{"formula": "gas-phase dissociation SeH(OMe) → SeH + OCH3", "xc": "CCSD(T)//ωB97X-D3(BJ)", "remark": "not checked against measurements", "bond dissociation energy at 0 K [eV]": 2.18}